DFT results

At the RPBE on rescaled r2SCAN geometries level, a substrate-free layer, 1.1 nm thick, parallel to the (111) plane of Rh [Fm-3m, #225] (5 atomic layers) (remark: functionals differ widely on its moments) shows a largest local magnetic moment on any atom of 0.00 Bohr magnetons.

According to optB88-vdW//rev-vdW-DF2, a (001)-oriented surface of Si2Ti [Fddd, #70] (axes: 4.8 × 8.3 × 8.5 Å) (remark: not checked against measurements; in this method the crystal is unstable against its neighbouring phases) has a specific surface energy of 1.99 J/m².

According to r2SCAN on HSE06 geometries, the (Al_Si–H_i) defect complex in beta-N4Si3 (charge -1, spin 1/2, about Cs symmetry, nucleus: N with 3 Si at 1.73 to 1.75 Å, 2.46 Å from the atom with the most spin) (remark: this charge is never the stable one; in a test radical the isotropic part was over 25% off the all-electron value) has an isotropic part of the nitrogen-14 hyperfine tensor of 5.72 MHz and a ¹⁴N dipolar HFCC A_dip (A∥ = A_iso + 2A_dip) of 2.83 MHz.

According to PBE0-D3(BJ)//ωB97X-D3(BJ), the gas-phase DEA reaction HfS2 + e⁻ → HfS⁻ + S (remark: not checked against measurements) has a 0 K thermochemical limit for the reaction of 3.47 eV.